[r²SCAN] CuHf4N3 (R-3m, No. 166), neutral vacancy on the nitrogen sublattice: M_tot(with vacancy) − M_tot(pristine) = 0.00 μB
[r²SCAN] AsBBa3O3 (P63/mmc, No. 194), neutral vacancy on the boron sublattice: M_tot(with vacancy) − M_tot(pristine) = 2.99 μB
[r²SCAN] Zr4ON3 (Cmmm), neutral N vacancy: M_tot(with vacancy) − M_tot(pristine) = 0.00 μB
[r²SCAN] lammerite (As2Cu3O8) (P21/c, No. 14), neutral vacancy on the oxygen sublattice: M_tot(with vacancy) − M_tot(pristine) = 0.00 μB
[r2SCAN+rVV10] AgPd2Se4 (P2/m, No. 10), neutral vacancy on the selenium sublattice: M_tot(with vacancy) − M_tot(pristine) = 0.00 μB
[r2SCAN+U] beta-C2NiO4, neutral vacancy on the oxygen sublattice: M_tot(with vacancy) − M_tot(pristine) = 0.00 μB
[r2SCAN+rVV10] As2Ba2Zn (Ibam, No. 72), neutral vacancy on the zinc sublattice: M_tot(with vacancy) − M_tot(pristine) = 0.00 μB
[r2SCAN+rVV10] Ac2SnTe (I41/amd), neutral Sn vacancy: M_tot(with vacancy) − M_tot(pristine) = 0.00 μB
[r²SCAN] K4O5U (P-1, No. 2), neutral vacancy on the oxygen sublattice: M_tot(with vacancy) − M_tot(pristine) = 1.99 μB
[r²SCAN] NaS2Sc (R-3m, No. 166), neutral vacancy on the sulfur sublattice: M_tot(with vacancy) − M_tot(pristine) = 0.00 μB
[r2SCAN+rVV10] GeSc2Te4 (C2/m, No. 12), neutral vacancy on the tellurium sublattice: M_tot(with vacancy) − M_tot(pristine) = 0.00 μB
[r2SCAN+rVV10] AuPrSb2 (P4/nmm, No. 129), neutral vacancy on the gold sublattice (remark: 4f moments left out): M_tot(with vacancy) − M_tot(pristine) = 0.00 μB
[r²SCAN] LiNZn (F-43m, No. 216), neutral vacancy on the nitrogen sublattice: M_tot(with vacancy) − M_tot(pristine) = 0.00 μB
[r²SCAN] cubic CaO3Si perovskite (Pm-3m, No. 221), neutral vacancy on the calcium sublattice: M_tot(with vacancy) − M_tot(pristine) = 0.00 μB
[r²SCAN] DyHf4N6 (Cmcm, No. 63), neutral vacancy on the nitrogen sublattice (remark: 4f moments left out): M_tot(with vacancy) − M_tot(pristine) = 0.00 μB
[r2SCAN+U] FeMgO4Si olivine, neutral vacancy on the iron sublattice: M_tot(with vacancy) − M_tot(pristine) = 6 μB
[r²SCAN] CaPdSi (P21/c, No. 14), neutral vacancy on the calcium sublattice: M_tot(with vacancy) − M_tot(pristine) = 0.00 μB
[r²SCAN] GaTeY2 (Cmcm, No. 63), neutral vacancy on the gallium sublattice: M_tot(with vacancy) − M_tot(pristine) = 1.56 μB
[r²SCAN] AlAsO4 (I-4, No. 82), neutral vacancy on the oxygen sublattice: M_tot(with vacancy) − M_tot(pristine) = 0.00 μB
[r²SCAN] C2TiZr2 (C2/m, No. 12), neutral vacancy on the carbon sublattice: M_tot(with vacancy) − M_tot(pristine) = 0.00 μB
[r²SCAN] AlInO3 (P63/mmc, No. 194), neutral vacancy on the aluminum sublattice: M_tot(with vacancy) − M_tot(pristine) = 3 μB
[r²SCAN] In3Pt2Tb3 (P-62m, No. 189), neutral vacancy on the indium sublattice (remark: 4f moments left out): M_tot(with vacancy) − M_tot(pristine) = 0.00 μB
[r2SCAN+rVV10] Ag2SeSnTe2 (Cmc21, No. 36), neutral vacancy on the silver sublattice: M_tot(with vacancy) − M_tot(pristine) = 0.00 μB
[r2SCAN+U] Ni5O8 (R-3m, No. 166), neutral vacancy on the nickel sublattice: M_tot(with vacancy) − M_tot(pristine) = 0.00 μB